Compound; Case; Method; Remark; Oxygen-17 quadrupolar coupling C_Q [MHz]
amorphous InGaZnO4; "O atom (bonded to 2 In and 1 Ga; 2.61 Å from the defect) at interstitial H (charge -1; as H on metal; nearest metals Zn at 1.6 Å, In at 2.1 Å, Zn at 2.8 Å, In at 3.0 Å and Ga at 3.3 Å)"; HSE06 on r2SCAN geometries; "such values missed their lab check; a learned potential made the glass; usually not the lowest form at this charge"; 4.98